DFT results

ScVF6 (Fm-3m), neutral Sc-on-V antisite, 32-atom cell, from the pure elements by r²SCAN+rVV10 (remark: doubtful: the cells may be in different spin or electronic states, so their differences needn't come from the stated change) -> formation energy -4.26 eV
intermetallic ScHfZrZn3 (I4/mmm, tetragonal) by HSE12s -> cell volume per atom 18.6 Å³ per atom
YZr4N4 (I4/m), (001) surface, 4.5 Å film by DFT (PBEsol) -> calculated energy band gap 0.00 eV
Zr2NiCu3Si4 (zirconium nickel copper silicide) (P-4m2, tetragonal), point defect Pd_Cu (site 1 of 3), 1/12 substitution by hybrid DFT (HSE06) -> density of states N(E) averaged over approximately EF ± 0.4 eV 0.219 states/eV per atom
intermetallic CaCu2In (Pmma, orthorhombic), neutral point defect V_In, cell size N_atoms = 32 by DFT (PBEsol) -> density of states N(E) averaged over approximately EF ± 0.4 eV 0.444 states/eV per atom
Cu2HfS3 (copper hafnium sulfide) (P21/m, monoclinic), (100) surface plane, 18.1 Å slab by SOGGA -> calculated energy band gap 0.51 eV
B2 VRu, point defect La_V, 1/16 substitution by DFT (r2SCAN) -> unit cell dimension a 3.030 angstrom, average distance from the dopant site to its 8 nearest neighbors 2.833 angstrom, ΔV_atom/V_atom 4.405 %
Mg3Ni2In2 (R-3m), neutral In vacancy, 28-atom cell by DFT (PBEsol) -> density of states N(E) averaged over approximately EF ± 0.4 eV 0.410 states/eV per atom
Zr2SO3I4 (P1) by SevenNet-l3i5+D3(BJ) (machine-learned potential) -> GH 7.07 GPa, E_VRH 18.83 GPa, max. Γ phonon freq. (computed cell) 830.5 cm^-1, mixing enthalpy with respect to P-1 ZrS2I2 and P-1 ZrO2I2 -58.55 meV atom⁻¹, Poisson's ratio from the Hill-averaged bulk and shear moduli 0.332
Ba6Zn3InGe4 (C2) by SOGGA -> calculated energy band gap 0.00 eV
K2HgTe2 (C2/m), (001) surface, 8.4 Å film by MS-PBEl -> IP 4.03 eV
intermetallic Mn2CoAl (F-43m, cubic), point defect Ga_Mn (next to 4 Co and 4 Mn), 1/16 substitution by vdW-DF-C09 (remark: doubtful: it includes the strain energy of another functional's geometry) -> energy of substitution -1.00 eV
SnTeS4, neutral point defect Te_S (next to 1 Sn and 2 Te) in a sheet, cell size N_atoms = 36 by HISS+SOC (remark: doubtful) -> E_vac − E_CBM 5.04 eV
intermetallic Zr3Co2PdAl3 (P-62m, hexagonal) by hybrid DFT (HSE06) -> calculated energy band gap 0.00 eV
Ti2VSi6 (titanium vanadium silicide) (C222, orthorhombic), (001) surface plane, 6.5 Å slab by hybrid DFT (HSE06) -> work function 3.57 eV
In7NP6 (Cm, monoclinic), point defect Sn_P (site 3 of 3), 1/12 substitution by MS-PBEl (remark: doubtful: it includes the strain energy of another functional's geometry) -> energy of substitution 1.60 eV
intermetallic Co3Cu2Al8(110) slab (Cmmm, orthorhombic), 19.6 Å slab by r²SCAN+rVV10 -> calculated energy band gap 0.00 eV
intermetallic FePt4Pd4(110) slab (I4/mmm, tetragonal), 11.6 Å slab by vdW-DF-cx -> work function 5.14 eV
MgIrRhAl (F-43m), (110) surface, 10.7 Å film by DFT (PBEsol) -> surface formation energy 2.18 J/m^2
MgPt12Ga3 (P4/mmm), neutral Ga vacancy (site 1 of 2), 32-atom cell by DFT (r2SCAN) -> average outward displacement of the defect's nearest neighbors -0.021 angstrom, maximum host-atom displacement 0.081 angstrom
NaNiO2 (sodium nickel oxide) (Pmmn, orthorhombic), (100) surface plane, 4.2 Å slab by HSE12 -> total magnetic moment per atom 0.58 μB per atom
IrRh4In5 (P4/mmm), (101) surface, 12.2 Å film by DFT (PBEsol) -> density of states N(E) averaged over approximately EF ± 0.2 eV 0.501 states/eV per atom
Cd4GeSiO8 (P2/m, monoclinic), neutral point defect Si_Cd (site 1 of 2), 28-atom supercell, elemental reference states by MACE-MPA-0 (machine-learned potential) -> formation energy -1.28 eV
Sn4S3SeTe4 (P3m1, trigonal) by DFT (LDA) -> density of states N(E) averaged over approximately EF ± 0.4 eV 0.349 states/eV per atom